Calculated properties

GGA-PBE run on Cu6In3Al2GaO12 (space group P-31m), -1% biaxial strain in the (0001) plane finished: calculated smallest direct gap = 0.618 eV